{"compound": "NbB2", "space_group": "I41/amd", "method": "DFT (r2SCAN)", "B0 [GPa]": 301}
{"compound": "Ni5Al6O14", "space_group": "P-1, No. 2", "method": "DFT (r2SCAN)", "B0 [GPa]": 202}
{"compound": "T′-La2CuO4", "experimental value": "La2CuO4 (Cmce): bulk modulus 114.5 GPa (polycrystal, 298 K, high-density powder samples)", "method": "r²SCAN+U", "B0 [GPa]": 138}
{"compound": "Sr2AuP", "space_group": "Fm-3m, No. 225", "method": "r²SCAN+rVV10", "B0 [GPa]": 52}
{"compound": "Cu3Mg2SbO6", "space_group": "R-3c, No. 167", "method": "r²SCAN+rVV10", "B0 [GPa]": 134}
{"compound": "Mo(SO4)S", "space_group": "P4/nmm, No. 129", "method": "r²SCAN+U", "B0 [GPa]": 93}
{"compound": "Sc3SiN2", "space_group": "P63/mmc, No. 194", "method": "DFT (r2SCAN)", "B0 [GPa]": 154}
{"compound": "Tb5YN4", "space_group": "Cm, No. 8", "method": "DFT (r2SCAN)", "B0 [GPa]": 111}
{"compound": "CuIn", "space_group": "P63/mmc, No. 194", "method": "r²SCAN+rVV10", "B0 [GPa]": 88}
{"compound": "HgSbO3", "space_group": "P41212, No. 92", "method": "DFT (r2SCAN)", "B0 [GPa]": 130}
{"compound": "KSiB3", "space_group": "R-3m, No. 166", "method": "r²SCAN+rVV10", "B0 [GPa]": 104}
{"compound": "Cs4RbInPb8", "space_group": "R-3m, No. 166", "method": "r²SCAN+rVV10", "B0 [GPa]": 14}
{"compound": "CdZr4N6", "space_group": "C2/m, No. 12", "method": "DFT (PBEsol)", "B0 [GPa]": 176}
{"compound": "Ba4SrFeOs2O12", "space_group": "R-3m, No. 166", "method": "r²SCAN+U", "B0 [GPa]": 124}
{"compound": "Ba2AuP", "space_group": "Fm-3m, No. 225", "method": "DFT (r2SCAN)", "B0 [GPa]": 41}
{"compound": "Eu2AgInAs2H2", "space_group": "P-4m2, No. 115", "method": "DFT (r2SCAN)", "B0 [GPa]": 49}
{"compound": "AlSi2", "space_group": "I41/amd, No. 141", "method": "DFT (r2SCAN)", "B0 [GPa]": 73}
{"compound": "beta-PrZnPO", "method": "DFT (r2SCAN)", "B0 [GPa]": 103}
{"compound": "Ta2W2FeB4", "space_group": "C2/m, No. 12", "method": "DFT (r2SCAN)", "B0 [GPa]": 312}
{"compound": "CaAlO(BO3)", "space_group": "Ccc2", "method": "DFT (r2SCAN)", "B0 [GPa]": 94}
{"compound": "Sc2Si2O7", "space_group": "P21/c, No. 14", "method": "r²SCAN+rVV10", "B0 [GPa]": 163}
{"compound": "CaCu2Au3", "space_group": "P6/mmm, No. 191", "method": "DFT (PBEsol)", "B0 [GPa]": 117}
{"compound": "BiAs", "space_group": "Pnma, No. 62", "method": "DFT (r2SCAN)", "B0 [GPa]": 31}
{"compound": "CaMg2P2", "space_group": "P-3m1, No. 164", "method": "DFT (r2SCAN)", "B0 [GPa]": 61}